Q: What does PBEsol give for RhPt5Ru4 [P4/mmm]?
A: The elastic constant C44 is 205.2 GPa, the Poisson's ratio (Hill average) is 0.280, the longitudinal speed of sound in a polycrystal is 5.505 km/s, the transverse speed of sound in a polycrystal is 3.042 km/s and the elastic Debye temperature is 417.1 K.

Task: estimate the LDA result for CuIn2BiSe2 [I-4m2].
Answer: elastic constant C44 21.56 GPa, Poisson's ratio (Hill average) 0.357, longitudinal speed of sound in a polycrystal 3.432 km/s, transverse speed of sound in a polycrystal 1.619 km/s and elastic Debye temperature 179.6 K

Q: What does PET-MAD-S 1.6+D3(BJ) (machine-learned potential) give for CsNa2PSe4 [I-42m]?
A: The elastic constant C44 is 5.11 GPa, the Poisson's ratio (Hill average) is 0.334, the longitudinal speed of sound in a polycrystal is 3.101 km/s, the transverse speed of sound in a polycrystal is 1.548 km/s and the elastic Debye temperature is 166.2 K.

Q: What does PET-MAD-S 1.6 (machine-learned potential) give for Rb2CaCl2I2 [I4/mmm]?
A: The elastic constant C44 is 4.33 GPa, the Poisson's ratio (Hill average) is 0.271, the longitudinal speed of sound in a polycrystal is 2.884 km/s, the transverse speed of sound in a polycrystal is 1.616 km/s and the elastic Debye temperature is 158.7 K.

Q: What does SevenNet-0+D3(BJ) (machine-learned potential) give for NaAlS2 [P-3m1]?
A: The elastic constant C44 is 27.46 GPa, the Poisson's ratio (Hill average) is 0.264, the longitudinal speed of sound in a polycrystal is 6.477 km/s, the transverse speed of sound in a polycrystal is 3.670 km/s and the elastic Debye temperature is 469.0 K.

Task: estimate the MACE-MPA-0 (machine-learned potential) result for ScHf3C2Se2 [P3m1].
Answer: elastic constant C44 99.92 GPa, Poisson's ratio (Hill average) 0.240, longitudinal speed of sound in a polycrystal 5.414 km/s, transverse speed of sound in a polycrystal 3.166 km/s and elastic Debye temperature 414.5 K

Q: What does MACE-MPA-0 (machine-learned potential) give for TiTaV2O6 [R3]?
A: The elastic constant C44 is 76.10 GPa, the Poisson's ratio (Hill average) is 0.357, the longitudinal speed of sound in a polycrystal is 6.525 km/s, the transverse speed of sound in a polycrystal is 3.075 km/s and the elastic Debye temperature is 459.1 K.

Q: What does PET-OMAD-S+D3(BJ) (machine-learned potential) give for MgHg3Se3Te [P3m1]?
A: The elastic constant C44 is 9.89 GPa, the Poisson's ratio (Hill average) is 0.402, the longitudinal speed of sound in a polycrystal is 2.986 km/s, the transverse speed of sound in a polycrystal is 1.210 km/s and the elastic Debye temperature is 133.5 K.